According to DFT (r2SCAN), Hg6(AsO4)(BO3) (R3, no. 146) has a theoretical density of 8.58 g/cm^3 and a cohesive energy of the solid of 3.02 eV atom⁻¹.
At the DFT (r2SCAN) level, Sr2(BN2)(N3) (R-3m) shows a theoretical density of 2.93 g/cm^3, an energy above the lowest-energy combination of other phases of 42 meV atom⁻¹ and a cohesive energy of the solid of 5.02 eV atom⁻¹.
At the r2SCAN+rVV10 level, ordered Na0.25Li0.75I (R-3m, no. 166) shows a theoretical density of 4.08 g/cm^3, an energy above the lowest-energy combination of other phases of 6 meV atom⁻¹ and a cohesive energy of the solid of 2.86 eV atom⁻¹.
According to DFT (r2SCAN), LaRhC2 (Amm2, no. 38) has a theoretical density of 7.33 g/cm^3, an energy above the lowest-energy combination of other phases of 22 meV atom⁻¹, a cohesive energy of the solid of 6.58 eV atom⁻¹ and a DOS at EF of 0.15 per eV per atom.
At the r2SCAN+rVV10 level, BaAlGeF (P3m1) shows a theoretical density of 4.70 g/cm^3, an energy above the lowest-energy combination of other phases of 121 meV atom⁻¹ and a cohesive energy of the solid of 4.54 eV atom⁻¹.
According to r2SCAN+rVV10, InZrS3Cl (P2_1/m, no. 11) has a theoretical density of 3.94 g/cm^3, an energy above the lowest-energy combination of other phases of 44 meV atom⁻¹ and a cohesive energy of the solid of 4.60 eV atom⁻¹.
According to DFT (r2SCAN), NaNbWO6 (R3) has a theoretical density of 5.72 g/cm^3, an energy above the lowest-energy combination of other phases of 18 meV atom⁻¹ and a cohesive energy of the solid of 6.16 eV atom⁻¹.
At the r2SCAN+rVV10 level, Ca2ThP2Br2 (R-3m, no. 166) shows a theoretical density of 4.49 g/cm^3, an energy above the lowest-energy combination of other phases of 6 meV atom⁻¹ and a cohesive energy of the solid of 4.89 eV atom⁻¹.
According to DFT (r2SCAN), RbClO4 (Pnma) has a theoretical density of 3.07 g/cm^3, an energy above the lowest-energy combination of other phases of 18 meV atom⁻¹ and a cohesive energy of the solid of 2.98 eV atom⁻¹. When RbClO4 (Pnma) is measured, the density is 3.01 g/cm³.
At the DFT (PBEsol) level, LiBi6Te2 (P-3m1, no. 164) shows a theoretical density of 9.10 g/cm^3 and a DOS at EF of 0.70 per eV per atom.
At the r2SCAN+U level, Li7Mn2O6F3 (C2/m, no. 12) shows a theoretical density of 3.53 g/cm^3 and an energy above the lowest-energy combination of other phases of 1 meV atom⁻¹.
According to r2SCAN+rVV10, WI6 (R-3) has a theoretical density of 6.18 g/cm^3 and a cohesive energy of the solid of 2.54 eV atom⁻¹.
At the DFT (r2SCAN) level, TaNbSn (I4/mmm, no. 139) shows a theoretical density of 10.92 g/cm^3, an energy above the lowest-energy combination of other phases of 94 meV atom⁻¹, a cohesive energy of the solid of 5.89 eV atom⁻¹ and a DOS at EF of 0.49 per eV per atom.
According to DFT (r2SCAN), Ca3PdGa5 (P-62m, no. 189) has a theoretical density of 4.95 g/cm^3, an energy above the lowest-energy combination of other phases of 34 meV atom⁻¹, a cohesive energy of the solid of 3.36 eV atom⁻¹ and a DOS at EF of 0.38 per eV per atom.
At the DFT (r2SCAN) level, LiZnGa (P-6m2, no. 187) shows a theoretical density of 5.05 g/cm^3, an energy above the lowest-energy combination of other phases of 24 meV atom⁻¹, a cohesive energy of the solid of 2.20 eV atom⁻¹ and a DOS at EF of 0.23 per eV per atom.
According to r2SCAN+rVV10, HgGa2Se2 (P-3m1) has a theoretical density of 6.41 g/cm^3 and a cohesive energy of the solid of 2.90 eV atom⁻¹.
At the DFT (r2SCAN) level, Na3Sb(AsF6)2F6 (R-3, no. 148) shows a theoretical density of 3.42 g/cm^3, an energy above the lowest-energy combination of other phases of 1 meV atom⁻¹ and a cohesive energy of the solid of 3.77 eV atom⁻¹.
At the r2SCAN+rVV10 level, HgPt2Te2 (R-3m, no. 166) shows a theoretical density of 12.37 g/cm^3, an energy above the lowest-energy combination of other phases of 127 meV atom⁻¹, a cohesive energy of the solid of 3.80 eV atom⁻¹ and a DOS at EF of 0.46 per eV per atom.
According to r2SCAN+rVV10, ordered CaGa0.5Al0.5Si (Imm2, no. 44) has a theoretical density of 3.02 g/cm^3, an energy above the lowest-energy combination of other phases of 28 meV atom⁻¹, a cohesive energy of the solid of 3.95 eV atom⁻¹ and a DOS at EF of 0.35 per eV per atom.
According to DFT (PBEsol), BaMg2RhH8 (Pmmm, no. 47) has a theoretical density of 3.72 g/cm^3 and a DOS at EF of 0.14 per eV per atom.
According to DFT (r2SCAN), SrGaSi (P-6m2, no. 187) has a theoretical density of 4.31 g/cm^3, a cohesive energy of the solid of 3.65 eV atom⁻¹ and a DOS at EF of 0.329 per eV per atom.
At the DFT (r2SCAN) level, Ba2GaSn (Amm2, no. 38) shows a theoretical density of 5.06 g/cm^3, an energy above the lowest-energy combination of other phases of 51 meV atom⁻¹, a cohesive energy of the solid of 3.21 eV atom⁻¹ and a DOS at EF of 0.39 per eV per atom.
At the DFT (PBE) level, LiBe3B2 (P6/mmm, no. 191) shows a theoretical density of 1.90 g/cm^3, an energy above the lowest-energy combination of other phases of 311 meV atom⁻¹, a cohesive energy of the solid of 4.02 eV atom⁻¹ and a DOS at EF of 0.22 per eV per atom.
At the DFT (r2SCAN) level, CsAg3Te2 (C2/m, no. 12) shows a theoretical density of 6.47 g/cm^3, an energy above the lowest-energy combination of other phases of -22 meV atom⁻¹ and a cohesive energy of the solid of 2.80 eV atom⁻¹.